According to MACE-MPA-0 (machine-learned potential), the (110) face of titanium telluride (Ti3Te4) in C2/m, no. 12 (10.7 Å thick) has a surface energy per unit area of 0.55 J/m^2. According to DFT (r2SCAN), the (010) face of sodium lithium telluride (NaLiTe) in Pnma, no. 62 (9.1 Å thick) has a surface energy per unit area of 0.44 J/m^2. At the hybrid DFT (HSE06) level, the (10-11) face of geikielite (MgTiO3) in R-3, no. 148 (4.2 Å thick) shows a surface energy per unit area of 1.15 J/m^2. At the PET-MAD-S 1.6 (machine-learned potential) level, KO3I (010) in P2_1/m, no. 11 (6.4 Å thick) shows a surface energy per unit area of 0.23 J/m^2. At the r2SCAN+SOC level, the (11-20) surface of HfN in P63/mmc (7.9 Å film) (remark: doubtful: it includes the strain energy of another functional's geometry) shows a surface energy per unit area of 2.64 J/m^2. According to HISS+SOC, the (100) face of yttrium antimonide (Y2Sb) in I4/mmm, no. 139 (4.4 Å thick) (remark: doubtful: it includes the strain energy of another functional's geometry) has a surface energy per unit area of 0.96 J/m^2. According to TM, the (100) face of magnesium lanthanum silver silicide (MgLaAgSi2) in I-4m2, no. 119 (8.5 Å thick) (remark: doubtful: it includes the strain energy of another functional's geometry) has a surface energy per unit area of 1.45 J/m^2. According to DFT (r2SCAN), CaCo2BP (100) in I4mm, no. 107 (7.2 Å thick) (remark: doubtful: it includes the strain energy of another functional's geometry) has a surface energy per unit area of 1.94 J/m^2. At the r2SCAN+SOC level, intermetallic Pt5Al (10-10) in P-62m, no. 189 (8.3 Å thick) (remark: doubtful: it includes the strain energy of another functional's geometry) shows a surface energy per unit area of 2.03 J/m^2. According to MS-B86bl, intermetallic Y3AgZn2 (101) in P4/mmm, no. 123 (10.1 Å thick) (remark: doubtful: it includes the strain energy of another functional's geometry) has a surface energy per unit area of 1.32 J/m^2. At the HSE12+SOC level, intermetallic MgLaZn2In (100) in I-4m2, no. 119 (6.6 Å thick) (remark: doubtful: it includes the strain energy of another functional's geometry) shows a surface energy per unit area of 1.11 J/m^2. According to r2SCAN+rVV10, intermetallic SrZn2Sn2 (100) in P2_1/m, no. 11 (18.7 Å thick) has a surface energy per unit area of 0.78 J/m^2. According to vdW-DF-C09, the (100) surface of Ca2HfO4 in Pbam (14.2 Å film) has a surface energy per unit area of 1.82 J/m^2. According to DFT (r2SCAN), the (110) surface of Ge2C in I41/amd (3.7 Å film) has a surface energy per unit area of 1.56 J/m^2. At the DFT-PBEsol level, intermetallic BaPd2Au (10-10) in R-3m, no. 166 (5.3 Å thick) shows a surface energy per unit area of 1.06 J/m^2. According to hybrid DFT (HSE06), intermetallic Pt3Ag2 (110) in I4/mmm, no. 139 (7.8 Å thick) (remark: doubtful: it includes the strain energy of another functional's geometry) has a surface energy per unit area of 1.42 J/m^2.